compound  case  method  remark  result
TiN(001)/a-ZrO$_2$/TiN(001) MIM structure with 5.2 added oxygen atoms per nm²  Ti atom (bonded to 5 N at 2.00 to 2.16 Å and 1 F at 2.10 Å; bonded to the added F; in the electrode's outer plane) at F on O's site (1.9 Å into the amorphous ZrO2 from the electrode's outer plane) in a stack  PBEsol ΔSCF on r2SCAN geometries  atoms' shifts narrowly missed their lab check; one small model of the interface  XPS binding-energy shift of Ti 2p from the same atom's defect-free value -0.35 eV; ΔE$_B$^initial(Ti 2p) vs. the same atom without the defect -0.19 eV; final-state term of ΔE$_B$(Ti 2p) relative to the same atom in the defect-free model -0.16 eV
TiN(111)/o-Hf$_{0.5}$Zr$_{0.5}$O$_2$/TiN(111) capacitor  Ti atom (bonded to 1 H at 1.82 Å and 3 N at 2.05 to 2.11 Å; bonded to the added H; in the electrode's outer plane that the polarization points towards) at interstitial H (1.8 Å into the orthorhombic Hf0.5Zr0.5O2 from the electrode's outer plane that the polarization points towards) in a stack  LAK ΔSCF on r2SCAN geometries  atoms' shifts narrowly missed their lab check; one small model of the interface; the stack's own moments are left out  XPS binding-energy shift of Ti 2p from the same atom's defect-free value 0.20 eV